Simulation summary

At the PBEsol+DMFT level, Fe13Ge3 (Pm-3m) shows a max. long-lived d moment (PM state) of 2.312 μ_B and a largest equal-time local magnetic moment of any d shell of 2.574 μ_B. According to PBEsol+DMFT, gold on the cobalt site (AuCo) in Co4FeTi (F-43m, no. 216) (1 of 16 replaced) has a max. long-lived d moment (PM state) of 2.541 μ_B and a largest equal-time local magnetic moment of any d shell of 2.755 μ_B. At the PBEsol+DMFT level, TaMn4Zn (F-43m) shows a max. long-lived d moment (PM state) of 0.632 μ_B and a largest equal-time local magnetic moment of any d shell of 2.073 μ_B. At the PBEsol+DMFT level, the (110) FeInZr2 surface (P4/mmm, no. 123) (t_film = 4.4 Å) shows a max. long-lived d moment (PM state) of 0.249 μ_B, a largest equal-time local magnetic moment of any d shell of 1.778 μ_B and a quasiparticle mass enhancement of 1.142. According to PBEsol+DMFT, a neutral O vacancy (next to 1 As and 1 Mn) in H2MnAsO5 (C2/c) (36-atom cell) (remark: not the ground state) has a max. long-lived d moment (PM state) of 3.940 μ_B and a largest equal-time local magnetic moment of any d shell of 4.017 μ_B. According to PBEsol+DMFT, a neutral chromium-on-titanium antisite (CrTi) in CCrN2Ti2 (Immm, no. 71) (simulation box of 30 atoms) has a max. long-lived d moment (PM state) of 2.167 μ_B and a largest equal-time local magnetic moment of any d shell of 2.635 μ_B. According to PBEsol+DMFT, BiCoLa4Sb (Amm2, no. 38) has a max. long-lived d moment (PM state) of 0.063 μ_B, a largest equal-time local magnetic moment of any d shell of 1.377 μ_B and a quasiparticle mass enhancement of 1.037. At the PBEsol+DMFT level, the neutral titanium vacancy (VTi) in Fe4MnTi (F-43m, no. 216) (simulation box of 24 atoms) shows a max. long-lived d moment (PM state) of 3.385 μ_B and a largest equal-time local magnetic moment of any d shell of 3.589 μ_B. At the PBEsol+DMFT level, Ag2GeMnS4 (I-4, no. 82) shows a max. long-lived d moment (PM state) of 4.750 μ_B and a largest equal-time local magnetic moment of any d shell of 4.778 μ_B. At the PBEsol+DMFT level, TaFe (Pm-3m) shows a max. long-lived d moment (PM state) of 0.887 μ_B and a largest equal-time local magnetic moment of any d shell of 1.867 μ_B. At the PBEsol+DMFT level, CrS2 (R3m) shows a max. long-lived d moment (PM state) of 0.000 μ_B and a largest equal-time local magnetic moment of any d shell of 1.916 μ_B. At the PBEsol+DMFT level, a two-dimensional (2D) nanosheet of MnTe2 (P-3m1, no. 164) (2 monolayers) shows a max. long-lived d moment (PM state) of 3.235 μ_B and a largest equal-time local magnetic moment of any d shell of 3.447 μ_B. According to PBEsol+DMFT, fluorine on the oxygen site (FO) (site 2 of 3) in O5Ru2 (C2/c, no. 15) (1 of 20 replaced) has a max. long-lived d moment (PM state) of 0.460 μ_B and a largest equal-time local magnetic moment of any d shell of 1.709 μ_B. According to PBEsol+DMFT, a (001) slab of Co3Fe4 (slab thickness ca. 10 Å, Miller indices {100} in the underlying cubic lattice, Mn substitution at the outermost Fe positions) has a max. long-lived d moment (PM state) of 3.873 μ_B and a largest equal-time local magnetic moment of any d shell of 3.966 μ_B. At the PBEsol+DMFT level, CuFeCo4Se8 (I-4m2) (remark: not the ground state) shows a max. long-lived d moment (PM state) of 2.653 μ_B and a largest equal-time local magnetic moment of any d shell of 2.861 μ_B. According to PBEsol+DMFT, the neutral sulfur vacancy (VS) (5-fold site) in La4MnOS6 (P63mc, no. 186) (simulation box of 24 atoms) (remark: not the ground state) has a max. long-lived d moment (PM state) of 4.756 μ_B and a largest equal-time local magnetic moment of any d shell of 4.784 μ_B. According to PBEsol+DMFT, the (001) surface of Ca3CrN3 (Cmcm) (7.5 Å film) has a max. long-lived d moment (PM state) of 1.876 μ_B and a largest equal-time local magnetic moment of any d shell of 2.393 μ_B. At the PBEsol+DMFT level, O6Sr2TaTi (Fm-3m, no. 225) shows a max. long-lived d moment (PM state) of 0.267 μ_B and a largest equal-time local magnetic moment of any d shell of 1.308 μ_B. At the PBEsol+DMFT level, the neutral gold vacancy (Vac_Au) (next to 8 Au and 4 V) in AgAu6V (P4/mmm, no. 123) (simulation box of 32 atoms) shows a max. long-lived d moment (PM state) of 3.229 μ_B and a largest equal-time local magnetic moment of any d shell of 3.403 μ_B. At the PBEsol+DMFT level, ruthenium on the iridium site (RuIr) in In7Ir3 (Im-3m, no. 229) (1 of 12 replaced) shows a max. long-lived d moment (PM state) of 0.220 μ_B and a largest equal-time local magnetic moment of any d shell of 1.480 μ_B. At the PBEsol+DMFT level, aluminum on the iron site (AlFe) in Ba3Fe2InO9 (P-3m1, no. 164) (1 of 4 replaced) shows a max. long-lived d moment (PM state) of 3.052 μ_B and a largest equal-time local magnetic moment of any d shell of 3.297 μ_B. At the PBEsol+DMFT level, iron on the cobalt site (FeCo) in CoGaPdTi (F-43m, no. 216) (1 of 8 replaced) shows a max. long-lived d moment (PM state) of 1.124 μ_B and a largest equal-time local magnetic moment of any d shell of 1.982 μ_B. According to PBEsol+DMFT, gallium on the platinum site (GaPt) in Mn2Ni5Pt (Pbam, no. 55) (1 of 4 replaced) has a max. long-lived d moment (PM state) of 3.526 μ_B and a largest equal-time local magnetic moment of any d shell of 3.689 μ_B. At the PBEsol+DMFT level, iron on the silver site (FeAg) (6-fold site) in Ag4O4STe (P213, no. 198) (1 of 16 replaced) shows a max. long-lived d moment (PM state) of 2.917 μ_B and a largest equal-time local magnetic moment of any d shell of 2.973 μ_B.